cubic Laves phase YbNi2; r2SCAN; logarithmic volume derivative of the magnetic moment: 1.63; B: 120 GPa
double perovskite NaSm2IrO6; r2SCAN; average Bader charge of Na: 0.86 e; average Bader charge of Sm: 2.21 e; average Bader charge of Ir: 1.99 e; average Bader charge of O: -1.21 e
Ti5Ge4 in P41212; r2SCAN; shortest Ti–Ge distance: 2.50 angstrom
Ba3Ga2SnO8 in No. 164; r2SCAN; electron effective mass: 0.39 mₑ
LaHf2Sn in No. 63; r2SCAN; G: 43.4 GPa; Young modulus: 109 GPa; transverse contraction ratio: 0.26; theoretical density: 9.30 g/cm³; B: 74.1 GPa; universal anisotropy index A^U: 0.70
C2H7NS in No. 9; r2SCAN+rVV10; average Bader charge of C: 0.12 e; average Bader charge of H: 0.22 e; average Bader charge of N: -1.17 e; average Bader charge of S: -0.61 e
In(NH3)3Cl3 in No. 2; r2SCAN+rVV10 shifted to the HSE06 gap; 589 nm refractive index along an indicatrix axis inclined at 31° to a: 1.69; 589 nm refractive index along an indicatrix axis inclined at 16° to b: 1.70; index of refraction at 589 nm for light polarized 39° from the c-axis: 1.70
Mo6GaAl in Pm-3; r2SCAN; molybdenum electric field gradient (V_zz): 9.64 ×10²¹ V/m²; EFG asymmetry parameter η at the Mo site: 0.23; magnitude of the Mo quadrupole coupling constant: 5.13 MHz; highest nuclear quadrupole resonance frequency of molybdenum: 1.52 MHz; gallium electric field gradient (V_zz): 0.00 ×10²¹ V/m²; aluminum electric field gradient (V_zz): 0.00 ×10²¹ V/m²